Al2 Ga3 N3 Sb2 [R3m] was studied in DFT-PBEsol, where its volume equals 16.5 Å³ per atom.
Ga2 In1 N6 Sc3 [P3m1] (-3.6% biaxial strain in the (0001) plane) was studied in DFT-r2SCAN, where its strain normal to the (0001) plane equals 1.659 %.
Within WC, MgGeN2 [R-3m] is found to have an energy of formation of -0.63 eV per atom.
Ge2 S5 Sc2 [P-3m1] was studied in GW (G0W0 from PBE), where its calculated band gap equals 1.26 eV.